Task: estimate the PBEsol+DMFT result for ruthenium on the platinum site in L12 Pt3Cr (1 in every 24 substituted).
Answer: largest paramagnetic-state d-shell local moment at long times 3.377 μ_B and maximum instantaneous local moment of a d shell 3.656 μ_B

Q: What does PBEsol+DMFT give for monoclinic Al2Ga2Mn3 (100) (space group No. 12) (film thickness 12.1 Å)?
A: The largest paramagnetic-state d-shell local moment at long times is 3.451 μ_B and the maximum instantaneous local moment of a d shell is 3.603 μ_B.

Q: What does PBEsol+DMFT give for antimony on the tellurium site (site 6 of 7) in trigonal VMo3SeTe7 (space group No. 156) (1 in every 21 substituted)?
A: The largest paramagnetic-state d-shell local moment at long times is 0.974 μ_B and the maximum instantaneous local moment of a d shell is 2.102 μ_B.

Q: What does PBEsol+DMFT give for YMn2GeSi (space group I4mm)?
A: The largest paramagnetic-state d-shell local moment at long times is 1.986 μ_B and the maximum instantaneous local moment of a d shell is 2.641 μ_B.

Q: What does PBEsol+DMFT give for a neutral yttrium self-interstitial in tetragonal NiIrY2B2N2 (space group No. 115) (32 atoms per supercell)?
A: The largest paramagnetic-state d-shell local moment at long times is 0.000 μ_B and the maximum instantaneous local moment of a d shell is 1.048 μ_B.

Task: estimate the PBEsol+DMFT result for perovskite NiLaO3 (space group No. 167).
Answer: largest paramagnetic-state d-shell local moment at long times 0.548 μ_B and maximum instantaneous local moment of a d shell 1.343 μ_B

Q: What does PBEsol+DMFT give for a neutral Mg-on-Fe antisite in Mg2FeGa3 (space group P63/mmc) (36-atom cell)?
A: The largest paramagnetic-state d-shell local moment at long times is 0.917 μ_B and the maximum instantaneous local moment of a d shell is 1.915 μ_B.

Q: What does PBEsol+DMFT give for a neutral Si vacancy in Fe6CoSi (space group P4/mmm) (32-atom cell)?
A: The largest paramagnetic-state d-shell local moment at long times is 2.092 μ_B and the maximum instantaneous local moment of a d shell is 2.479 μ_B.

Task: estimate the PBEsol+DMFT result for potassium on the barium site (site 1 of 2) in six-layer hexagonal barium ruthenate (1 in every 6 substituted).
Answer: largest paramagnetic-state d-shell local moment at long times 1.359 μ_B and maximum instantaneous local moment of a d shell 2.041 μ_B

Task: estimate the PBEsol+DMFT result for potassium on the rubidium site in trigonal CrMgRbF6 (space group No. 149) (25% K doping).
Answer: largest paramagnetic-state d-shell local moment at long times 2.931 μ_B and maximum instantaneous local moment of a d shell 3.012 μ_B

Task: estimate the PBEsol+DMFT result for manganese on the cobalt site in monoclinic CoIr2 (space group No. 12) (16.7% Mn doping).
Answer: largest paramagnetic-state d-shell local moment at long times 1.761 μ_B and maximum instantaneous local moment of a d shell 2.631 μ_B

Task: estimate the PBEsol+DMFT result for a neutral Fe-on-Pt antisite (next to 8 Fe and 4 Pt) in Fe5Pt3 (space group Cmmm) (32-atom cell).
Answer: largest paramagnetic-state d-shell local moment at long times 2.527 μ_B and maximum instantaneous local moment of a d shell 2.780 μ_B

Task: estimate the PBEsol+DMFT result for platinum on the cobalt site in orthorhombic CoFe7 (space group No. 69) (1 in every 4 substituted).
Answer: largest paramagnetic-state d-shell local moment at long times 0.831 μ_B and maximum instantaneous local moment of a d shell 2.002 μ_B

Q: What does PBEsol+DMFT give for triclinic NiCr5S8 (space group No. 2) (remark: not the ground state)?
A: The largest paramagnetic-state d-shell local moment at long times is 2.825 μ_B and the maximum instantaneous local moment of a d shell is 3.126 μ_B.

Q: What does PBEsol+DMFT give for oxygen on the nitrogen site (next to 3 Hf and 3 V) in rhombohedral VTiHf2N4 (space group No. 166) (6.25% O doping)?
A: The largest paramagnetic-state d-shell local moment at long times is 1.593 μ_B and the maximum instantaneous local moment of a d shell is 2.269 μ_B.

Task: estimate the PBEsol+DMFT result for iron on the aluminum site (next to 6 Al and 8 Ru) in tetragonal Al3Ru2 (space group No. 139) (1 in every 15 substituted).
Answer: largest paramagnetic-state d-shell local moment at long times 2.533 μ_B and maximum instantaneous local moment of a d shell 2.781 μ_B

Q: What does PBEsol+DMFT give for hexagonal CoFe2 (11-20) (space group No. 187) (film thickness 3.6 Å)?
A: The largest paramagnetic-state d-shell local moment at long times is 2.645 μ_B and the maximum instantaneous local moment of a d shell is 2.830 μ_B.

Q: What does PBEsol+DMFT give for chlorine on the boron site in tetragonal dichromium boride (1 in every 8 substituted)?
A: The largest paramagnetic-state d-shell local moment at long times is 0.267 μ_B and the maximum instantaneous local moment of a d shell is 1.981 μ_B.

Q: What does PBEsol+DMFT give for monoclinic VSCl (space group No. 12)?
A: The largest paramagnetic-state d-shell local moment at long times is 0.748 μ_B, the maximum instantaneous local moment of a d shell is 1.914 μ_B and the quasi-particle mass in units of the bare band mass is 1.940.

Q: What does PBEsol+DMFT give for Ti2Mn2Rh2GaAl (space group P-4m2)?
A: The largest paramagnetic-state d-shell local moment at long times is 1.357 μ_B and the maximum instantaneous local moment of a d shell is 2.248 μ_B.

Q: What does PBEsol+DMFT give for trigonal Al4GaFe7 (10-10) (space group No. 164) (film thickness 3.5 Å)?
A: The largest paramagnetic-state d-shell local moment at long times is 2.045 μ_B and the maximum instantaneous local moment of a d shell is 2.460 μ_B.

Q: What does PBEsol+DMFT give for K2LiCrF6 (space group Fm-3m)?
A: The largest paramagnetic-state d-shell local moment at long times is 2.930 μ_B and the maximum instantaneous local moment of a d shell is 3.014 μ_B.

Q: What does PBEsol+DMFT give for the (110) surface of MnAuAg (space group I4mm) (11.7 Å film)?
A: The largest paramagnetic-state d-shell local moment at long times is 3.966 μ_B and the maximum instantaneous local moment of a d shell is 4.031 μ_B.

Task: estimate the PBEsol+DMFT result for silver on the copper site in 2H-copper aluminum oxide (space group No. 194) (1 in every 8 substituted).
Answer: largest paramagnetic-state d-shell local moment at long times 0.000 μ_B and maximum instantaneous local moment of a d shell 0.365 μ_B